Calculated properties

Si-I, C_{Si}-Fᵢ pair, net charge +1, C1 with pseudo-Cs symmetry by RPBE at r²SCAN's lattice -> mean distance from F to 2 Si neighbours (for the defect's F, 64-site cell, one k-point) 1.789 Å, mean distance from C to 2 Si neighbours (for the defect's C, 64-site cell, one k-point) 1.974 Å
sinoite (Si₂N₂O), F_{O}-V_{O} pair, net charge +1, C1 with pseudo-Cs symmetry by PBEsol at r²SCAN's lattice -> mean distance from F to 2 Si neighbours (for the defect's F) 1.793 Å